Calculations on In<sub>2</sub>Ir<sub>2</sub>Sr (No. 11) with r2SCAN yield a width of hyperbolic range of 0.00 eV and a mean interband ε2 from 800 to 2500 nm of 37.

Calculations on SnLi<sub>2</sub>RbF<sub>8</sub> (No. 2) with r²SCAN shifted to the HSE06 gap yield an onset of direct absorption at 1 per μm of 4.46 eV, a calculated onset above band gap of 0.09 eV, an onset of direct absorption at 10 per μm of 5.37 eV, a direct absorption at 589 nm of 0.00 per μm and an efficiency of an ideal solar cell 0.5 μm thick by direct absorption of 0.0 %.